First-principles data

formula  space group  system  theory  remark  result
Sc7BN8  No. 65  -  PET-OMAD-S (machine-learned potential)  -  softest optical mode frequency at q = 0 (negative if unstable) -590.2 cm-1
CdHg2Zn2Te5  No. 44  ε_[100] = +0.75%, uniaxial  DFT (PBEsol)  -  softest optical mode frequency at q = 0 (negative if unstable) 18.62 cm-1
HfZrTiN3  P3m1  -  PET-MAD-S 1.6 (machine-learned potential)  -  softest optical mode frequency at q = 0 (negative if unstable) 115.4 cm-1
CaPbZr2O6  No. 123  -  DFT (PBE)  -  softest optical mode frequency at q = 0 (negative if unstable) -151.1 cm-1; ⟨ε∞⟩ 5.685; directionally averaged long-wavelength refractive index 2.384; extraordinary minus ordinary refractive index -0.043
ZnTiO3  No. 33  -  PET-OMat-S+D3(BJ) (machine-learned potential)  -  softest optical mode frequency at q = 0 (negative if unstable) 83.53 cm-1
zinc-blende SiGe  F-43m  +1.2% biaxial strain in the (110) plane  DFT (PBE)  -  softest optical mode frequency at q = 0 (negative if unstable) 389.9 cm-1
GaZnInO4  No. 160  lattice parameters set to GaCdInO4 values  SevenNet-0 (machine-learned potential)  -  softest optical mode frequency at q = 0 (negative if unstable) 81.92 cm-1
ZrTi7N4  No. 38  -3% [001] uniaxial strain, lateral dimensions fixed  PET-MAD-S 1.6 (machine-learned potential)  -  softest optical mode frequency at q = 0 (negative if unstable) 121.6 cm-1
GaAl2P3  No. 156  -  DFT (PBEsol)  -  softest optical mode frequency at q = 0 (negative if unstable) 83.00 cm-1; ⟨ε∞⟩ 9.071; directionally averaged long-wavelength refractive index 3.012; extraordinary minus ordinary refractive index -0.017
Y2ScGaN4  No. 99  -  DFT (PBEsol)  doubtful  softest optical mode frequency at q = 0 (negative if unstable) -220.3 cm-1
AgNi  No. 156  -  EAM (force field)  -  softest optical mode frequency at q = 0 (negative if unstable) 57.74 cm-1
PbSn2C3  No. 156  -  PET-OMat-S (machine-learned potential)  -  softest optical mode frequency at q = 0 (negative if unstable) 66.04 cm-1
cubic perovskite PbZrO3  -  -  DFT (PBEsol)  -  softest optical mode frequency at q = 0 (negative if unstable) -133.1 cm-1
Be2TaVB2  No. 187  -  MACE-MPA-0 (machine-learned potential)  -  softest optical mode frequency at q = 0 (negative if unstable) 232.7 cm-1
MgZnO2  R-3m  +1.6% biaxial strain in the (0001) plane  DFT (PBEsol)  -  softest optical mode frequency at q = 0 (negative if unstable) 157.6 cm-1
HfVN2  No. 123  -  MACE-MPA-0 (machine-learned potential)  not the ground state  softest optical mode frequency at q = 0 (negative if unstable) 85.51 cm-1